DFT results

Compound, Space group, System, Method, Remark, Result, measured
δ-MoN, P63mc, -, rSCAN, "doubtful: the average over energy may be far from the value at the Fermi level itself, and can even change the other way", electronic DOS in a window of about ±0.4 eV centered on the Fermi energy 0.381 states/eV per atom, -
2H-GaAs, -, +1.5% biaxial strain in the (0001) plane, mBJ, -, "theoretical direct gap E_g,dir 1.242 eV", unstrained GaAs (F-43m): band gap 1.35 eV (direct)